Relaxed structures from a DFT study of these cases:
- tricarbonyl(2,3-dimethylbutadiene)ruthenium adsorbed on 4H-SiC(0001), with one OH on each top Si atom
- the reaction Ru(dmbd)(CO)3 → Ru(dmbd)(CO)2* + CO (Ru(dmbd)(CO)3 = tricarbonyl(2,3-dimethylbutadiene)ruthenium) on 4H-SiC(0001), with one OH on each top Si atom
- the reaction O-H* + Ru(dmbd)(CO)3 → O-Ru(CO)3(dmbd·H)* (Ru(dmbd)(CO)3 = tricarbonyl(2,3-dimethylbutadiene)ruthenium) on 4H-SiC(0001), with one OH on each top Si atom

They can include metastable forms and reference structures, such as a clean host or a free molecule. Learned potentials proposed many of the starting structures, and made any amorphous part.

A slab (C57H34O15RuSi48), relaxed in r2SCAN+rVV10 with the first 36 atoms held:
155
Lattice="10.6518 0 0 -5.3259 9.2248 0 0 0 32.5" pbc="T T F"
H 0 0 6
H 5.326 0 6
H 2.663 1.538 6
H 7.989 1.538 6
H 0 3.075 6
H 5.326 3.075 6
H -2.663 4.613 6
H 2.663 4.613 6
H 0 6.15 6
H 5.326 6.15 6
H -2.663 7.688 6
H 2.663 7.688 6
C 0 0 7.098
C 5.326 0 7.098
C 2.663 1.537 7.098
C 7.989 1.537 7.098
C 0 3.075 7.098
C 5.326 3.075 7.098
C -2.663 4.612 7.098
C 2.663 4.612 7.098
C 0 6.15 7.098
C 5.326 6.15 7.098
C -2.663 7.687 7.098
C 2.663 7.687 7.098
Si 3.551 0 7.729
Si 8.876 0 7.729
Si 0.888 1.537 7.729
Si 6.214 1.537 7.729
Si -1.775 3.075 7.729
Si 3.551 3.075 7.729
Si 0.888 4.612 7.729
Si 6.214 4.612 7.729
Si -1.775 6.15 7.729
Si 3.551 6.15 7.729
Si -4.438 7.687 7.729
Si 0.888 7.687 7.729
C 3.551 0.001 9.615
C 8.878 0.002 9.619
C 0.886 1.534 9.618
C 6.217 1.537 9.617
C -1.776 3.077 9.617
C 3.551 3.075 9.615
C 0.887 4.608 9.617
C 6.212 4.614 9.617
C -1.776 6.152 9.615
C 3.551 6.152 9.617
C -4.439 7.687 9.619
C 0.891 7.686 9.616
Si 2.662 1.538 10.244
Si -0.002 3.069 10.249
Si 5.327 3.074 10.242
Si -2.664 4.615 10.244
Si 2.664 4.613 10.241
Si 0.001 6.148 10.24
Si -2.664 7.69 10.246
Si 0.002 9.223 10.241
Si 7.993 1.54 10.25
Si 5.324 6.152 10.251
Si 2.667 7.69 10.251
Si 5.324 9.222 10.254
C 2.661 1.541 12.126
C 7.996 1.542 12.137
C -0.004 3.064 12.135
C 5.328 3.072 12.123
C -2.665 4.618 12.126
C 2.664 4.616 12.12
C 0 6.145 12.119
C 5.323 6.151 12.139
C -2.665 7.693 12.129
C 2.669 7.693 12.137
C 0.001 9.221 12.12
C 5.325 9.218 12.14
Si 4.439 1.531 12.75
Si 1.77 0.007 12.774
Si 7.1 0.009 12.76
Si 9.77 1.518 12.796
Si 1.774 3.083 12.753
Si 7.104 3.081 12.761
Si -0.889 4.607 12.753
Si 4.438 4.606 12.758
Si -3.552 6.157 12.765
Si 1.775 6.154 12.753
Si -0.887 7.681 12.75
Si 4.443 7.689 12.798
C 7.101 0.022 14.645
C 4.446 1.524 14.636
C 1.778 3.097 14.639
C -0.885 4.601 14.638
C 4.441 4.592 14.647
C 1.778 6.161 14.638
C -0.877 7.671 14.638
C 1.78 0.02 14.66
C 9.778 1.504 14.708
C 7.109 3.093 14.653
C -3.547 6.168 14.661
C 4.446 7.679 14.71
Si 2.676 1.565 15.235
Si 0.011 3.064 15.245
Si 5.338 3.055 15.248
Si 2.671 4.633 15.25
Si 0.012 6.132 15.246
Si -2.644 7.714 15.242
Si 0.006 9.209 15.244
Si 7.999 1.553 15.273
Si -2.648 4.632 15.253
Si 5.332 6.124 15.27
Si 2.657 7.707 15.257
Si -5.29 9.193 15.425
O 8.03 1.639 16.926
O 2.814 1.723 16.877
O 5.423 2.968 16.904
O 0.112 3.056 16.895
O -2.517 4.695 16.908
O 2.775 4.719 16.904
O 5.408 5.962 16.92
O 0.077 6.076 16.901
O -2.573 7.828 16.896
O 2.582 7.764 16.896
O 0.074 9.134 16.902
O -5.083 9.107 17.029
H 1.757 8.173 17.212
H -3.358 8.346 17.175
H 7.199 2.002 17.279
H 2.03 2.116 17.295
H 4.612 2.577 17.273
H -0.731 2.801 17.294
H 7.331 5.021 17.34
H 1.999 5.136 17.312
H 4.632 5.479 17.255
H -0.73 5.687 17.277
H -0.715 8.709 17.277
H 2.493 0.443 18.596
H 9.851 1.16 18.693
C 3.7 7.542 19.053
Ru 5.397 8.646 19.1
H 9.067 2.568 19.156
C 6.42 7.12 19.202
H -0.121 4.572 19.308
H 3.732 2.32 19.446
O 7.063 6.193 19.389
O 2.941 6.787 19.446
C 1.865 0.526 19.485
C -0.835 1.875 19.556
C 1.651 1.976 19.816
C 0.458 2.585 19.854
H 2.887 3.764 19.999
C 2.949 2.683 20.116
C 0.242 4.031 20.189
H 2.448 0.073 20.297
H 9.343 1.44 20.441
H 1.138 4.531 20.548
C 5.315 8.567 20.943
H -0.531 4.135 20.958
H 3.284 2.464 21.135
O 5.295 8.54 22.087

A slab (C56H34O14RuSi48), relaxed in r2SCAN+rVV10 with the first 36 atoms held:
153
Lattice="10.6518 0 0 -5.3259 9.2248 0 0 0 32.5" pbc="T T F"
H 0 0 6
H 5.326 0 6
H 2.663 1.538 6
H 7.989 1.538 6
H 0 3.075 6
H 5.326 3.075 6
H -2.663 4.613 6
H 2.663 4.613 6
H 0 6.15 6
H 5.326 6.15 6
H -2.663 7.688 6
H 2.663 7.688 6
C 0 0 7.098
C 5.326 0 7.098
C 2.663 1.537 7.098
C 7.989 1.537 7.098
C 0 3.075 7.098
C 5.326 3.075 7.098
C -2.663 4.612 7.098
C 2.663 4.612 7.098
C 0 6.15 7.098
C 5.326 6.15 7.098
C -2.663 7.687 7.098
C 2.663 7.687 7.098
Si 3.551 0 7.729
Si 8.877 0 7.729
Si 0.888 1.537 7.729
Si 6.214 1.537 7.729
Si -1.775 3.075 7.729
Si 3.551 3.075 7.729
Si 0.888 4.612 7.729
Si 6.213 4.612 7.729
Si -1.775 6.15 7.729
Si 3.551 6.15 7.729
Si -4.438 7.687 7.729
Si 0.888 7.687 7.729
C 3.55 0 9.617
C 8.877 0.001 9.616
C 0.888 1.537 9.616
C 6.213 1.536 9.616
C -1.776 3.077 9.617
C 3.551 3.076 9.616
C 0.888 4.611 9.616
C 6.214 4.611 9.617
C -1.776 6.151 9.617
C 3.551 6.151 9.617
C -4.438 7.686 9.617
C 0.888 7.686 9.616
Si 0 -0.001 10.245
Si 2.663 1.539 10.245
Si 7.989 1.539 10.245
Si 0 3.073 10.246
Si 5.326 3.073 10.246
Si -2.663 4.615 10.247
Si 2.663 4.614 10.245
Si 0 6.149 10.245
Si 5.327 6.148 10.246
Si -2.663 7.688 10.248
Si 2.663 7.689 10.245
Si 0 9.223 10.246
C 2.663 1.542 12.128
C 7.989 1.542 12.128
C 0 3.071 12.129
C 5.327 3.07 12.129
C -2.663 4.618 12.132
C 2.664 4.616 12.128
C 0 6.146 12.128
C 5.326 6.146 12.13
C -2.664 7.69 12.133
C 2.663 7.692 12.127
C -0.001 9.22 12.129
C 5.327 9.221 12.127
Si 1.776 0.007 12.763
Si 7.101 0.007 12.762
Si 4.438 1.531 12.764
Si 9.764 1.531 12.764
Si 1.775 3.081 12.764
Si 7.102 3.081 12.764
Si -0.887 4.607 12.764
Si 4.439 4.606 12.762
Si -3.553 6.154 12.771
Si 1.775 6.156 12.761
Si -0.887 7.681 12.766
Si 4.438 7.683 12.76
C 4.443 7.674 14.649
C 1.781 0.017 14.653
C 7.105 0.017 14.652
C 4.443 1.521 14.655
C 9.77 1.521 14.655
C 1.781 3.091 14.657
C 7.108 3.09 14.655
C -0.882 4.596 14.653
C 4.446 4.596 14.654
C -3.55 6.164 14.674
C 1.781 6.166 14.651
C -0.882 7.67 14.658
Si 2.676 1.556 15.268
Si 8.001 1.554 15.266
Si 0.011 3.056 15.266
Si 5.34 3.053 15.263
Si -2.648 4.625 15.271
Si 2.673 4.631 15.254
Si 0.014 6.129 15.266
Si 5.33 6.138 15.262
Si -2.65 7.709 15.266
Si 2.672 7.709 15.259
Si -5.314 9.206 15.261
Si 0.012 9.206 15.266
O 2.789 1.625 16.913
O 8.109 1.619 16.913
O 0.119 2.976 16.913
O 5.468 2.988 16.907
O -2.484 4.67 16.91
O 2.803 4.714 16.906
O 0.131 6.048 16.912
O 5.29 6.037 16.93
O -2.557 7.777 16.911
O 2.785 7.771 16.902
O -5.194 9.117 16.905
O 0.126 9.138 16.912
H 4.452 5.586 17.174
H 7.299 1.947 17.334
H 1.992 1.971 17.344
H -0.687 2.63 17.327
H 2.02 5.091 17.339
H -0.652 5.654 17.328
H -3.36 8.132 17.328
H 4.682 8.738 17.346
H -0.675 8.806 17.344
H 4.685 2.643 17.364
H 1.996 8.112 17.35
H 7.409 4.942 17.451
H -2.354 6.425 19.187
Ru 5.562 6.246 19.341
H -3.132 8.228 19.299
C 4.929 4.481 19.553
C 3.829 6.942 19.61
H -2.61 4.686 19.676
C -2.966 5.71 19.726
O 4.561 3.42 19.815
C -4.097 8.188 19.792
H -4.65 9.121 19.766
O 2.802 7.364 19.924
C 7.011 6.081 20.928
C -4.246 7.386 20.963
H 7.056 4.103 21.74
H 4.953 8.676 21.855
C 6.909 5.128 22.08
C 5.629 7.873 22.149
H 5.951 5.185 22.594
H 5.044 7.089 22.627
H -2.956 5.351 22.808
H -4.331 8.28 22.894

A slab (C56H34O14RuSi48), relaxed in r2SCAN+rVV10 with the first 36 atoms held:
153
Lattice="10.6518 0 0 -5.3259 9.2248 0 0 0 32.5" pbc="T T F"
H 0 0 6
H 5.326 0 6
H 2.663 1.538 6
H 7.989 1.538 6
H 0 3.075 6
H 5.326 3.075 6
H -2.663 4.613 6
H 2.663 4.613 6
H 0 6.15 6
H 5.326 6.15 6
H -2.663 7.688 6
H 2.663 7.688 6
C 0 0 7.098
C 5.326 0 7.098
C 2.663 1.537 7.098
C 7.989 1.537 7.098
C 0 3.075 7.098
C 5.326 3.075 7.098
C -2.663 4.612 7.098
C 2.663 4.612 7.098
C 0 6.15 7.098
C 5.326 6.15 7.098
C -2.663 7.687 7.098
C 2.663 7.687 7.098
Si 3.551 0 7.729
Si 8.876 0 7.729
Si 0.888 1.537 7.729
Si 6.214 1.537 7.729
Si -1.775 3.075 7.729
Si 3.551 3.075 7.729
Si 0.888 4.612 7.729
Si 6.214 4.612 7.729
Si -1.775 6.15 7.729
Si 3.551 6.15 7.729
Si -4.438 7.687 7.729
Si 0.888 7.687 7.729
C 3.55 0 9.618
C 8.877 0.001 9.616
C 0.888 1.537 9.616
C 6.214 1.536 9.617
C -1.775 3.077 9.617
C 3.551 3.076 9.617
C 0.888 4.611 9.617
C 6.214 4.611 9.617
C -1.775 6.151 9.617
C 3.551 6.151 9.617
C -4.438 7.686 9.617
C 0.888 7.686 9.616
Si 2.663 1.539 10.246
Si 7.989 1.539 10.246
Si 0 3.073 10.246
Si 5.327 3.073 10.246
Si -2.663 4.615 10.248
Si 2.664 4.614 10.246
Si 0 6.148 10.246
Si 5.327 6.148 10.246
Si -2.663 7.688 10.248
Si 2.663 7.689 10.245
Si -5.326 9.224 10.245
Si 0 9.223 10.246
C 2.664 1.542 12.128
C 7.989 1.542 12.128
C 0 3.071 12.129
C 5.327 3.07 12.129
C -2.663 4.618 12.132
C 2.664 4.616 12.129
C 0 6.146 12.128
C 5.327 6.145 12.13
C -2.664 7.689 12.133
C 2.663 7.692 12.127
C 0 9.22 12.129
C 5.327 9.221 12.127
Si 1.776 0.007 12.764
Si 7.101 0.007 12.763
Si 4.438 1.531 12.764
Si 9.764 1.531 12.764
Si 1.775 3.081 12.764
Si 7.103 3.081 12.765
Si -0.886 4.607 12.764
Si 4.44 4.606 12.762
Si -3.552 6.154 12.771
Si 1.776 6.156 12.761
Si -0.887 7.681 12.766
Si 4.439 7.682 12.76
C 4.443 7.674 14.649
C 1.782 0.017 14.652
C 7.105 0.017 14.653
C 4.444 1.521 14.655
C 9.77 1.521 14.655
C 1.781 3.091 14.657
C 7.109 3.09 14.655
C -0.881 4.596 14.653
C 4.446 4.596 14.654
C -3.549 6.164 14.675
C 1.781 6.166 14.651
C -0.881 7.67 14.658
Si 2.676 1.556 15.268
Si 8.002 1.554 15.267
Si 0.012 3.056 15.266
Si 5.341 3.053 15.263
Si -2.648 4.625 15.273
Si 2.674 4.631 15.255
Si 0.014 6.129 15.266
Si 5.33 6.137 15.263
Si -2.65 7.709 15.266
Si 2.673 7.709 15.26
Si -5.313 9.206 15.261
Si 0.013 9.206 15.267
O 2.789 1.625 16.914
O 8.11 1.62 16.914
O 0.12 2.976 16.913
O 5.468 2.987 16.907
O -2.483 4.671 16.911
O 2.804 4.714 16.907
O 0.132 6.048 16.913
O 5.291 6.036 16.931
O -2.557 7.779 16.911
O 2.787 7.771 16.903
O -5.193 9.118 16.904
O 0.126 9.139 16.913
H 4.453 5.585 17.175
H 7.3 1.948 17.335
H 1.991 1.969 17.345
H -0.686 2.63 17.327
H 2.022 5.091 17.34
H -0.651 5.655 17.329
H -3.362 8.131 17.328
H 4.684 8.737 17.347
H -0.675 8.808 17.346
H 4.687 2.641 17.365
H 1.996 8.108 17.352
H 7.415 4.949 17.454
H -2.349 6.49 19.172
Ru 5.571 6.242 19.34
H -3.172 8.277 19.289
C 4.98 4.463 19.563
C 3.82 6.893 19.613
H -2.562 4.746 19.663
C -2.942 5.761 19.714
O 4.64 3.394 19.83
C -4.135 8.208 19.782
H -4.714 9.125 19.756
O 2.784 7.292 19.922
C 7.033 6.116 20.92
C -4.259 7.404 20.956
H 7.125 4.139 21.73
H 4.899 8.645 21.847
C 6.965 5.161 22.073
C 5.612 7.876 22.145
H 6.014 5.201 22.602
H 5.066 7.076 22.641
H -2.893 5.398 22.789
H -4.358 8.324 22.875

A slab (C57H34O15RuSi48), relaxed in r2SCAN+rVV10 with the first 36 atoms held:
155
Lattice="10.6518 0 0 -5.3259 9.2248 0 0 0 32.5" pbc="T T F"
H 0 0 6
H 5.326 0 6
H 2.663 1.538 6
H 7.989 1.538 6
H 0 3.075 6
H 5.326 3.075 6
H -2.663 4.613 6
H 2.663 4.613 6
H 0 6.15 6
H 5.326 6.15 6
H -2.663 7.688 6
H 2.663 7.688 6
C 0 0 7.098
C 5.326 0 7.098
C 2.663 1.537 7.098
C 7.989 1.537 7.098
C 0 3.075 7.098
C 5.326 3.075 7.098
C -2.663 4.612 7.098
C 2.663 4.612 7.098
C 0 6.15 7.098
C 5.326 6.15 7.098
C -2.663 7.687 7.098
C 2.663 7.687 7.098
Si 3.551 0 7.729
Si 8.877 0 7.729
Si 0.888 1.537 7.729
Si 6.214 1.537 7.729
Si -1.775 3.075 7.729
Si 3.551 3.075 7.729
Si 0.888 4.612 7.729
Si 6.213 4.612 7.729
Si -1.775 6.15 7.729
Si 3.551 6.15 7.729
Si -4.438 7.687 7.729
Si 0.888 7.687 7.729
C 3.551 0.001 9.616
C 8.877 0.001 9.616
C 0.888 1.536 9.616
C 6.213 1.536 9.617
C -1.775 3.076 9.617
C 3.551 3.076 9.616
C 0.888 4.611 9.617
C 6.214 4.611 9.617
C -1.775 6.151 9.616
C 3.551 6.151 9.616
C -4.438 7.686 9.617
C 0.888 7.686 9.617
Si 2.663 1.539 10.246
Si 7.989 1.539 10.245
Si 0 3.074 10.246
Si 5.326 3.073 10.246
Si -2.663 4.614 10.246
Si 2.663 4.614 10.246
Si 0 6.148 10.246
Si 5.326 6.148 10.246
Si -2.663 7.689 10.246
Si 2.663 7.689 10.246
Si -5.326 9.223 10.245
Si 0 9.223 10.246
C 2.664 1.542 12.128
C 7.989 1.542 12.129
C 0.001 3.071 12.129
C 5.326 3.071 12.13
C -2.663 4.617 12.129
C 2.664 4.617 12.129
C 0 6.145 12.129
C 5.326 6.145 12.129
C -2.662 7.692 12.129
C 2.663 7.691 12.128
C 0 9.22 12.129
C 5.326 9.22 12.128
Si 1.776 0.007 12.763
Si 7.101 0.006 12.764
Si 4.438 1.531 12.765
Si 9.764 1.532 12.762
Si 1.776 3.081 12.763
Si 7.101 3.082 12.763
Si -0.887 4.606 12.765
Si 4.439 4.606 12.765
Si -3.55 6.156 12.764
Si 1.775 6.156 12.764
Si -0.887 7.681 12.764
Si 4.438 7.68 12.762
C 1.782 0.017 14.654
C 7.107 0.016 14.656
C 4.444 1.521 14.657
C 9.769 1.522 14.653
C 1.782 3.092 14.654
C 7.107 3.092 14.655
C -0.882 4.595 14.658
C 4.445 4.596 14.658
C -3.545 6.167 14.655
C 1.78 6.166 14.655
C -0.882 7.67 14.656
C 4.443 7.67 14.653
Si 2.674 1.558 15.267
Si 8.001 1.557 15.261
Si 0.013 3.054 15.264
Si 5.339 3.055 15.266
Si -2.651 4.632 15.265
Si 2.675 4.632 15.266
Si 0.013 6.13 15.266
Si 5.339 6.132 15.266
Si -2.651 7.707 15.263
Si 2.675 7.705 15.264
Si -5.315 9.206 15.256
Si 0.012 9.205 15.266
O 2.778 1.634 16.915
O 8.096 1.636 16.91
O 0.13 2.979 16.911
O 5.449 2.977 16.915
O -2.558 4.711 16.915
O 2.777 4.705 16.915
O 0.119 6.054 16.915
O 5.45 6.064 16.914
O -2.546 7.783 16.913
O 2.782 7.773 16.911
O -5.208 9.143 16.901
O 0.113 9.128 16.915
H 1.984 2.01 17.328
H 7.301 2.03 17.306
H -0.624 2.545 17.339
H 4.65 2.617 17.33
H 1.975 5.063 17.327
H 7.299 5.096 17.318
H -0.679 5.692 17.331
H 4.645 5.728 17.339
H -3.345 8.147 17.323
H 1.974 8.102 17.334
H -0.688 8.765 17.327
H 4.643 8.817 17.342
H 7.034 0.372 19.047
H 8.692 3.249 19.024
H 0.938 0.802 19.212
H 5.301 8.275 19.274
C 8.969 0.336 19.948
C 0.458 1.491 19.898
C 9.672 1.577 19.937
C 4.447 8.365 19.934
C 7.475 0.255 20.043
H 0.998 2.422 20.041
C -1.673 2.905 20.024
H 3.92 7.432 20.099
H -1.003 3.656 20.444
H 1.842 8.506 20.427
H 8.076 2.873 20.633
H 7.047 1.024 20.684
Ru 10.388 0.374 21.652
C -3.954 8.668 21.988
O -2.964 8.105 22.106
C -0.021 1.858 22.834
C 3.918 8.67 22.873
O 0.132 2.774 23.502
O 3.213 8.092 23.566
